Simulation summary

We ran r2SCAN meta-GGA on an added oxygen atom in amorphous W39Si23N38 (in one cell, at the highest saddle of the easiest endless path, with nearby atoms Si 1.70, Si 1.81, N 2.34 Å away) (remark: a learned potential made the glass; no mode is imaginary here, as the unstable one also moves the host) and found that its frequency of the lowest of three localized O vibrations with the host held fixed is 266 cm^-1, its O vibrational frequency (host atoms fixed, middle of three modes) is 532 cm^-1 and its highest of the three local vibrational mode (LVM) frequencies of O in the frozen host is 645 cm^-1.
When an added oxygen atom in amorphous NbN (in one cell, at the highest saddle of the easiest endless path, with nearby atoms Nb 2.09, Nb 2.13, Nb 2.21, Nb 2.29, Nb 2.36 Å away) is calculated with r2SCAN meta-GGA (remark: a learned potential made the glass; no mode is imaginary here, as the unstable one also moves the host), the frequency of the lowest of three localized O vibrations with the host held fixed is 198 cm^-1, the O vibrational frequency (host atoms fixed, middle of three modes) is 436 cm^-1 and the highest of the three local vibrational mode (LVM) frequencies of O in the frozen host is 564 cm^-1.